1. GaAlO2 in Imm2, #44: DFT-PBEsol (remark: doubtful: the cell and its end members may not have kept one structure) alloy formation enthalpy from the Immm parent compounds GaO and AlO -48.60 meV/atom